{"formula": "ZrTi3O8", "sg": "C2/m", "xc": "optB88-vdW", "V/N [A^3/atom]": 11.2}
{"formula": "ZrGeSi4N8", "sg": "Pm, monoclinic", "xc": "revPBE", "remark": "doubtful: it includes the strain energy of another functional's geometry", "ΔE_mix vs. P21/m GeSi2N4 and P21/m ZrSi2N4 [meV atom⁻¹]": 29.13}
{"formula": "FeSi-type OsSi", "sg": "P213", "case": "(001) surface, 7.1 Å film", "measured": "bulk OsSi (cubic, P213): band gap 0.34 eV", "xc": "HSEsol", "remark": "doubtful: the step to a band edge, which was taken from another method's bands, may not hold here", "calculated minimum direct energy gap [eV]": 0.470}
{"formula": "Al2InGa3Sb6", "sg": "Cm", "case": "(010) surface, 6.6 Å film", "xc": "DFT-r2SCAN", "γ_surf [J m⁻²]": 0.61}
{"formula": "platinum digermanide (PtGe2)", "sg": "Pnnm, orthorhombic", "case": "(1 0 0) facet, 14.6 Å film", "xc": "BLYP", "electron work function [eV]": 4.47}
{"formula": "NaVO2", "sg": "C2/m", "case": "neutral Na vacancy, under +1.5% of biaxial strain in the (001) plane ({0001} on the underlying hexagonal axes), 36-atom cell", "xc": "DFT-PBEsol", "remark": "not the ground state", "average nearest-neighbor outward relaxation at the defect site [Å]": 0.069, "maximum atomic displacement in the host lattice [Å]": 0.131}
{"formula": "BAlN2 (1 0 0)", "sg": "Pmn21, orthorhombic", "case": "12.7 Å film", "xc": "DFT-PBE", "remark": "doubtful: it includes the strain energy of another functional's geometry", "γ_surf [J m⁻²]": 0.67}
{"formula": "In2AsSb", "sg": "P3m1, trigonal", "xc": "DFT-PBEsol", "heat of formation [eV per atom]": -0.10}
{"formula": "GeSnSTe", "sg": "R3m", "xc": "HSE06@PBE", "calculated minimum direct energy gap [eV]": 0.678}
{"formula": "In2Ga2AlAs5", "sg": "Cm, monoclinic", "xc": "SevenNet-l3i5 (machine-learned potential)", "heat of formation [eV per atom]": -0.33}
{"formula": "WMoSe4", "sg": "Pmmn", "case": "sheet, 4 layers", "xc": "CHGNet 0.3.0+D3(BJ) (machine-learned potential)", "cleavage energy E_cl [J m⁻²]": 0.54}
{"formula": "Co2NiAl3", "sg": "P-3m1", "xc": "r2SCAN+rVV10", "near-Fermi-level density of states (DOS, window half-width ≈ 0.4 eV) [states/eV per atom]": 0.298, "spin polarization around the Fermi energy [%]": 31.48, "largest atomic spin magnetic moment [μ_B]": 0.834}
{"formula": "BaSeS3", "sg": "P21/m, monoclinic", "xc": "DFT-PBEsol", "remark": "doubtful", "mean clamped-ion dielectric constant": 7.081, "directionally averaged long-wavelength refractive index": 2.661}
{"formula": "zincblende titanium carbide", "case": "As replacing C, 1 in 16", "xc": "HSE03", "remark": "doubtful", "net magnetic moment of the simulation cell (spin only) [μ_B]": 0.001, "largest atomic spin magnetic moment [μ_B]": 0.001}
{"formula": "Ge3SiO8", "sg": "Cmmm, orthorhombic", "case": "neutral Si-on-Ge antisite defect (site 1 of 2), 24-atom cell, from the pure elements", "xc": "MACE-MPA-0 (machine-learned potential)", "energy of formation [eV]": -2.85}
{"formula": "Cr3S4", "sg": "C2/m", "measured": "formation enthalpy -599.2 kJ/mol (brezinaite, 298.15 K)", "xc": "PET-OMat-S (machine-learned potential)", "remark": "not the ground state", "heat of formation [eV per atom]": -0.68}
{"formula": "NaCl-type lanthanum arsenide", "case": "neutral La vacancy defect, 54-atom cell", "xc": "DFT-PBE", "remark": "doubtful", "near-Fermi-level density of states (DOS, window half-width ≈ 0.4 eV) [states/eV per atom]": 0.297}
{"formula": "ScAu2 (0 0 1)", "sg": "I4/mmm, tetragonal", "case": "8.8 Å film", "xc": "DFT-r2SCAN", "electron work function [eV]": 4.79}
{"formula": "Ag2Cu2Al", "sg": "I4mm", "case": "neutral Ag vacancy (next to 8 Ag and 5 Cu), 25-atom cell", "xc": "LAK", "near-Fermi-level density of states (DOS, window half-width ≈ 0.4 eV) [states/eV per atom]": 0.259}
{"formula": "titanium dioxide (TiO2)", "sg": "Pnma, orthorhombic", "case": "(0 0 1) facet, 4.5 Å film", "measured": "TiO2 (rutile, P42/mnm): mean surface energy 2.2 J/m² (surface enthalpy)", "xc": "TPSS", "remark": "doubtful: it includes the strain energy of another functional's geometry", "γ_surf [J m⁻²]": 0.69}
{"formula": "Rb2ClI", "sg": "P4/mmm, tetragonal", "case": "S replacing Cl, 1 in 8", "xc": "DFT (LDA)", "remark": "doubtful: it includes the strain energy of another functional's geometry", "substitutional energy [eV]": 3.28}
{"formula": "Na2CoGaO4 (0 1 0)", "sg": "C2/m, monoclinic", "case": "5.9 Å film", "xc": "DFT-PBEsol", "average nearest-neighbor distance ⟨d_NN⟩ [Å]": 1.971, "separation of the film's two opposite outermost atomic planes [Å]": 5.048, "minimum interatomic distance [Å]": 1.823}
{"formula": "zinc selenide (ZnSe)", "case": "thin (110)-oriented layer, about 8 Å thick, with Te for the outermost Se", "xc": "DFT-PBEsol", "average nearest-neighbor distance ⟨d_NN⟩ [Å]": 2.435, "separation of the outermost nuclei along the surface normal [Å]": 6.893, "distance from a substituted site to the nearest host atom in the film [Å]": 2.533}
{"formula": "Ga5AlN6", "sg": "P3m1, trigonal", "case": "O replacing N (site 3 of 6), 16.7% O", "xc": "RPBE", "calculated largest energy gap near the Fermi level [eV]": 0.608, "calculated energy of the lowest unoccupied state relative to the highest occupied state [eV]": 0.000}